Simulation summary

Crystal & Space group & Case & Theory & Remark & Result & expt. \\
\hline
Ru3Sc4Si & P4/mmm & - & r2SCAN meta-GGA & - & a-axis length 3.261 Å; length of lattice vector c 12.49 Å; density 6.391 g/cm^3; mean nearest-neighbor separation 2.744 Å; minimum interatomic distance 2.700 Å & - \\
Ge7Si3Sn6 & Pm & neutral antisite tin on the germanium sublattice (SnGe) (site 2 of 7), 32-atom supercell & r2SCAN0 & - & computed largest Eg near the Fermi energy 0.472 eV; computed E_LUMO − E_HOMO 0.472 eV & - \\
AuIrRhZn3Zr3 & P3 & indium replacing iridium (InIr), 1/6 substitution & PET-OMat-S (machine-learned potential) & - & substitutional energy 1.66 eV & - \\
(1 0 0) Ac2H4S2Sr surface & I4/mmm & 8.3 Å thick & vdW-DF-cx & doubtful: it includes the strain energy of another functional's geometry & surface formation energy 1.00 J m⁻² & - \\
AuInPd2 & P4/mmm & neutral carbon interstitial defect (C_i), 32-atom supercell & PBEsol+DMFT & - & long-time d-shell moment in the paramagnet (maximum over sites) 0.018 Bohr magnetons; largest equal-time local magnetic moment of any d shell 0.777 Bohr magnetons & - \\
monoclinic Ba2BiO6Sb & - & germanium replacing bismuth (GeBi), 1/4 substitution & rev-vdW-DF2 & doubtful: it includes the strain energy of another functional's geometry & substitutional energy 0.44 eV & - \\
Ag2C2CaO6 & R-3 & sodium replacing silver (NaAg), 1/8 substitution & MN15 & - & computed largest Eg near the Fermi energy 5.498 eV; computed E_LUMO − E_HOMO 5.498 eV & - \\
(1 1 0) AsPSr2Zn surface & Cmc2_1 & 12.2 Å thick & r2SCAN meta-GGA & - & surface formation energy 0.95 J m⁻² & - \\
TaTiRu2Ni2Pt2 & Cmmm & - & MACE-MPA-0 (machine-learned potential) & - & ΔE_mix vs. Pmmm TaRuNiPt and Pmmm TiRuNiPt -1.465 meV per atom & - \\
ferric arsenate & P-1 & - & PBEsol+DMFT & - & long-time d-shell moment in the paramagnet (maximum over sites) 4.706 Bohr magnetons; largest equal-time local magnetic moment of any d shell 4.733 Bohr magnetons & - \\
As3Ga3InP & Pmm2 & neutral antisite arsenic on the indium sublattice (AsIn), 32-atom supercell & DFT (PBEsol) & - & computed E_LUMO − E_HOMO 0.133 eV & - \\
AgCu4 & I4/mmm & - & GAM & - & D(E) averaged from about 0.2 eV below to about 0.2 eV above EF 0.290 states/eV per atom & - \\
(11-20) HLuTe surface & P-6m2 & 7.7 Å thick & HSE06 hybrid DFT & - & ionisation energy 5.41 eV & - \\
Sc5Pt4Ga & P4/mmm & (110) surface, 9.3 Å film & HSE06 hybrid DFT & - & computed band gap 0.00 eV & - \\
Ta2NbRu3 & P4/mmm & (110) surface, 6.4 Å film & r2SCAN meta-GGA & - & mean nearest-neighbor separation 2.644 Å; distance between the top and bottom atomic planes of the slab 4.553 Å; minimum interatomic distance 2.584 Å & - \\
Cu2Sn & P4/nmm & germanium replacing tin (GeSn), 1/8 substitution & r2SCAN meta-GGA & - & substitutional energy 0.29 eV & - \\
AsSbSc2 & C2/m & - & rev-vdW-DF2 & - & cell volume per atom 22.9 Å³ per atom & - \\
IrY8Zn2 & C2/m & - & PET-OMat-S (machine-learned potential) & - & bulk modulus B0 51 GPa & - \\
Ca2LaAu2 & - & (101) film, about 8 Å thick (on the ordered crystal's own axes), with Sr for the outermost Ca & HSE12s & doubtful: this k-mesh is coarse for a metal & work function 2.75 eV & - \\
(1 0 1) Al4Mo surface & I4/m & 12.4 Å thick & r2SCAN meta-GGA & - & work function 4.27 eV & - \\
Mg6Pd5Sn & Immm & - & HSE06 hybrid DFT & doubtful: it includes the strain energy of another functional's geometry & formation energy from the elements -0.74 eV per atom & - \\
(11-20) Mg2RhSr surface & R3m & 11.5 Å thick & HISS & doubtful: it includes the strain energy of another functional's geometry & surface formation energy 0.73 J m⁻² & - \\
Ge3Mg4O16Sn3 & P3m1 & neutral vacant magnesium site (VMg) (site 2 of 4), 26-atom supercell & SCAN & - & computed largest Eg near the Fermi energy 2.347 eV; computed E_LUMO − E_HOMO 0.000 eV & - \\
Ga3In4Sb7 & Imm2 & titanium replacing indium (TiIn) (site 1 of 4), 1/8 substitution & DFT-LDA & doubtful: the moment doesn't fit the electron count, so bands are partly filled on this k-mesh & computed E_LUMO − E_HOMO 0.000 eV & - \\
CoFeTa4 & I422 & neutral hydrogen interstitial defect (H_i), vs. pure elements, 24 atoms/cell & DFT (PBEsol) & - & defect formation enthalpy ΔHf -0.34 eV & - \\
cubic indium(III) phosphide & F-43m & rhenium replacing indium (ReIn), 1/16 substitution & r2SCAN meta-GGA & - & computed largest Eg near the Fermi energy 0.698 eV; computed E_LUMO − E_HOMO 0.698 eV & undoped InP (zincblende, F-43m): band gap = 1.42 eV (0 K) \\
(1 1 0) InPSr surface & P4/nmm & 9.1 Å thick & r2SCAN meta-GGA & - & work function 3.86 eV & - \\
ZrSnSe4 & P2/c & sheet, 2 layers & vdW-DF2 & - & EA 6.13 eV & - \\
S4Se2Sn2Ta & P1 & neutral vacant tin site (VSn) (next to 3 S and 3 Se), 36-atom supercell & DFT-LDA & - & D(E) averaged from about 0.4 eV below to about 0.4 eV above EF 0.240 states/eV per atom & - \\
(0 1 0) Nb2O8TaV surface & Imm2 & 10.2 Å thick & DFT (PBEsol) & not the ground state & D(E) averaged from about 0.2 eV below to about 0.2 eV above EF 0.346 states/eV per atom; spin polarization near the Fermi level -9.36 %; highest spin magnetic moment among all atomic sites 1.715 Bohr magnetons & - \\
Al3Pt4Sc & R-3m & - & HSE12s & - & D(E) averaged from about 0.2 eV below to about 0.2 eV above EF 0.244 states/eV per atom & - \\
AlCu2InO4 & Pmma & silver replacing copper (AgCu) (site 1 of 2), 1/8 substitution & PET-MAD-S 1.6 (machine-learned potential) & - & substitutional energy 0.50 eV & - \\